Calculated properties

Co2Pd3Ni2 (space group R3m) was studied in EAM (force field), where its elastic constant C44 equals 53.35 GPa, its Poisson's ratio (Hill average) equals 0.345, its longitudinal speed of sound in a polycrystal equals 4.926 km/s, its transverse speed of sound in a polycrystal equals 2.396 km/s and its elastic Debye temperature equals 341.8 K.
Within PET-OMat-S (machine-learned potential), V3Fe2 (space group P4/mmm) is found to have an elastic constant C44 of 70.21 GPa, a Poisson's ratio (Hill average) of 0.352, a longitudinal speed of sound in a polycrystal of 6.223 km/s, a transverse speed of sound in a polycrystal of 2.974 km/s and an elastic Debye temperature of 432.9 K.
Within PET-OMAD-S (machine-learned potential), LiNbPt2 (space group P4/mmm) is found to have an elastic constant C44 of 97.99 GPa, a Poisson's ratio (Hill average) of 0.286, a longitudinal speed of sound in a polycrystal of 3.838 km/s, a transverse speed of sound in a polycrystal of 2.102 km/s and an elastic Debye temperature of 287.4 K.
Within MACE-MPA-0 (machine-learned potential), Bi2FeAlO6 (space group P4/mmm) is found to have an elastic constant C44 of 96.86 GPa, a Poisson's ratio (Hill average) of 0.230, a longitudinal speed of sound in a polycrystal of 5.432 km/s, a transverse speed of sound in a polycrystal of 3.217 km/s and an elastic Debye temperature of 468.9 K.
HgCd4Te5 (space group R3m) was studied in LDA, where its elastic constant C44 equals 13.13 GPa, its Poisson's ratio (Hill average) equals 0.350, its longitudinal speed of sound in a polycrystal equals 3.211 km/s, its transverse speed of sound in a polycrystal equals 1.542 km/s and its elastic Debye temperature equals 159.9 K.
Sr2TaO4 (space group I4/mmm) was studied in MACE-MPA-0 (machine-learned potential), where its elastic constant C44 equals 43.87 GPa, its Poisson's ratio (Hill average) equals 0.315, its longitudinal speed of sound in a polycrystal equals 5.439 km/s, its transverse speed of sound in a polycrystal equals 2.827 km/s and its elastic Debye temperature equals 383.6 K.
Within rVV10, TiHf2S2Se4 (space group P3m1) (under 0.5 GPa pressure) is found to have an elastic constant C44 of 12.81 GPa and a Poisson's ratio (Hill average) of 0.246.
Within PET-MAD-S 1.6 (machine-learned potential), SnZn4SeTe4 (space group I4/mmm) is found to have an elastic constant C44 of 29.65 GPa, a Poisson's ratio (Hill average) of 0.263, a longitudinal speed of sound in a polycrystal of 3.799 km/s, a transverse speed of sound in a polycrystal of 2.154 km/s and an elastic Debye temperature of 246.6 K.
Ru2MoNiAl4 (space group P4mm) was studied in PET-OMat-S (machine-learned potential), where its elastic constant C44 equals 111.5 GPa, its Poisson's ratio (Hill average) equals 0.301, its longitudinal speed of sound in a polycrystal equals 6.330 km/s, its transverse speed of sound in a polycrystal equals 3.377 km/s and its elastic Debye temperature equals 470.0 K.
CsAgC2 (space group P4_2/mmc) was studied in PET-OMat-S+D3(BJ) (machine-learned potential), where its elastic constant C44 equals 0.49 GPa and its Poisson's ratio (Hill average) equals 0.306.
IrSF (space group P3m1) was studied in PET-MAD-S 1.6+D3(BJ) (machine-learned potential), where its elastic constant C44 equals 16.98 GPa and its Poisson's ratio (Hill average) equals 0.268.
HfCrN (space group P4/nmm) was studied in PET-OMat-S (machine-learned potential), where its elastic constant C44 equals 97.32 GPa, its Poisson's ratio (Hill average) equals 0.266, its longitudinal speed of sound in a polycrystal equals 5.965 km/s, its transverse speed of sound in a polycrystal equals 3.367 km/s and its elastic Debye temperature equals 487.2 K.
NiCr2TiO6 (space group R3) was studied in PET-OMat-S (machine-learned potential), where its elastic constant C44 equals 101.4 GPa, its Poisson's ratio (Hill average) equals 0.284, its longitudinal speed of sound in a polycrystal equals 7.988 km/s, its transverse speed of sound in a polycrystal equals 4.388 km/s and its elastic Debye temperature equals 669.3 K.
SnSi5 (space group P3m1) was studied in PET-OMat-S (machine-learned potential), where its elastic constant C44 equals 40.31 GPa, its Poisson's ratio (Hill average) equals 0.235, its Vickers hardness (empirical estimate) equals 7.144 GPa, its longitudinal speed of sound in a polycrystal equals 6.579 km/s, its transverse speed of sound in a polycrystal equals 3.870 km/s and its elastic Debye temperature equals 451.0 K.
Within PET-OMAD-S (machine-learned potential), Y3Rh2Pt (space group P4/mmm) is found to have an elastic constant C44 of 38.69 GPa, a Poisson's ratio (Hill average) of 0.361, a longitudinal speed of sound in a polycrystal of 4.092 km/s, a transverse speed of sound in a polycrystal of 1.909 km/s and an elastic Debye temperature of 236.9 K.
Within SevenNet-0 (machine-learned potential), SbGaCl6 (space group R-3) is found to have an elastic constant C44 of 19.45 GPa, a Poisson's ratio (Hill average) of 0.142, a longitudinal speed of sound in a polycrystal of 3.362 km/s, a transverse speed of sound in a polycrystal of 2.171 km/s and an elastic Debye temperature of 237.3 K.
Within MACE-MPA-0 (machine-learned potential), InGa4P3Bi2 (space group R3m) is found to have an elastic constant C44 of 18.55 GPa, a Poisson's ratio (Hill average) of 0.337, a longitudinal speed of sound in a polycrystal of 3.773 km/s, a transverse speed of sound in a polycrystal of 1.873 km/s and an elastic Debye temperature of 209.9 K.
MgLu2HfO6 (space group R3) was studied in SevenNet-l3i5 (machine-learned potential), where its elastic constant C44 equals 70.26 GPa, its Poisson's ratio (Hill average) equals 0.290, its longitudinal speed of sound in a polycrystal equals 5.273 km/s, its transverse speed of sound in a polycrystal equals 2.869 km/s and its elastic Debye temperature equals 409.4 K.
ZnGeH6 (space group R-3) was studied in SevenNet-l3i5 (machine-learned potential), where its elastic constant C44 equals 15.31 GPa, its Poisson's ratio (Hill average) equals 0.269, its longitudinal speed of sound in a polycrystal equals 3.872 km/s, its transverse speed of sound in a polycrystal equals 2.178 km/s and its elastic Debye temperature equals 331.6 K.
Ta6WPd (space group I4/mmm) was studied in SevenNet-0 (machine-learned potential), where its elastic constant C44 equals 26.31 GPa, its Poisson's ratio (Hill average) equals 0.437, its longitudinal speed of sound in a polycrystal equals 3.968 km/s, its transverse speed of sound in a polycrystal equals 1.323 km/s and its elastic Debye temperature equals 172.4 K.
Ir2NiSi2 (space group P3m1) was studied in PET-OMat-S (machine-learned potential), where its elastic constant C44 equals 52.80 GPa, its Poisson's ratio (Hill average) equals 0.432, its longitudinal speed of sound in a polycrystal equals 4.444 km/s, its transverse speed of sound in a polycrystal equals 1.541 km/s and its elastic Debye temperature equals 210.5 K.
Sr3Bi2Se4Te2 (space group R-3m) (on the lattice of Sr3Bi2S4Te2) was studied in SevenNet-l3i5+D3(BJ) (machine-learned potential), where its elastic constant C44 equals 38.37 GPa and its Poisson's ratio (Hill average) equals 0.339.
Within SevenNet-l3i5 (machine-learned potential), LiZr4TiGe4 (space group P4/m) is found to have an elastic constant C44 of 63.36 GPa, a Poisson's ratio (Hill average) of 0.306, a longitudinal speed of sound in a polycrystal of 5.387 km/s, a transverse speed of sound in a polycrystal of 2.848 km/s and an elastic Debye temperature of 356.2 K.
Within HSE06, NbCo4Ge3 (space group I4/mmm) (remark: doubtful: it relaxed to a cell whose proportions differ from the given one's by over 8%) is found to have an elastic constant C44 of -48.03 GPa and a largest spin moment on one atom of 1.406 μB.
UFe2P2 (space group P4/nmm) was studied in MACE-MPA-0 (machine-learned potential), where its elastic constant C44 equals 76.58 GPa, its Poisson's ratio (Hill average) equals 0.318, its longitudinal speed of sound in a polycrystal equals 5.139 km/s, its transverse speed of sound in a polycrystal equals 2.655 km/s and its elastic Debye temperature equals 372.5 K.
MgHg3SeTe3 (space group R3m) was studied in PBEsol, where its elastic constant C44 equals 11.73 GPa, its Poisson's ratio (Hill average) equals 0.351, its longitudinal speed of sound in a polycrystal equals 2.943 km/s, its transverse speed of sound in a polycrystal equals 1.411 km/s and its elastic Debye temperature equals 148.0 K.
Within MACE-MPA-0 (machine-learned potential), Sc4RhAu2Ga (space group R-3m) is found to have an elastic constant C44 of 29.27 GPa, a Poisson's ratio (Hill average) of 0.322, a longitudinal speed of sound in a polycrystal of 4.016 km/s, a transverse speed of sound in a polycrystal of 2.056 km/s and an elastic Debye temperature of 257.4 K.
CuHg2GaTe4 (space group I-4) was studied in MACE-MPA-0 (machine-learned potential), where its elastic constant C44 equals 22.62 GPa, its Poisson's ratio (Hill average) equals 0.320, its longitudinal speed of sound in a polycrystal equals 2.990 km/s, its transverse speed of sound in a polycrystal equals 1.539 km/s and its elastic Debye temperature equals 160.7 K.
Within SevenNet-l3i5 (machine-learned potential), SrHfTeO6 (space group P312) (with the lattice vectors of SrPtTeO6) is found to have an elastic constant C44 of 36.72 GPa, a Poisson's ratio (Hill average) of 0.322, a longitudinal speed of sound in a polycrystal of 5.007 km/s, a transverse speed of sound in a polycrystal of 2.565 km/s and an elastic Debye temperature of 348.9 K.
Within MACE-MPA-0 (machine-learned potential), Ru3Ir2Co2 (space group R-3m) is found to have an elastic constant C44 of 135.7 GPa, a Poisson's ratio (Hill average) of 0.260, a longitudinal speed of sound in a polycrystal of 5.928 km/s, a transverse speed of sound in a polycrystal of 3.377 km/s and an elastic Debye temperature of 470.8 K.
Sc4AgHg2In (space group R-3m) was studied in PET-OMat-S (machine-learned potential), where its elastic constant C44 equals 27.73 GPa, its Poisson's ratio (Hill average) equals 0.317, its longitudinal speed of sound in a polycrystal equals 3.880 km/s, its transverse speed of sound in a polycrystal equals 2.009 km/s and its elastic Debye temperature equals 239.9 K.
Within MACE-MPA-0 (machine-learned potential), CeYAu4In2 (space group P4/mmm) is found to have an elastic constant C44 of 20.12 GPa, a Poisson's ratio (Hill average) of 0.380, a longitudinal speed of sound in a polycrystal of 2.945 km/s, a transverse speed of sound in a polycrystal of 1.296 km/s and an elastic Debye temperature of 154.8 K.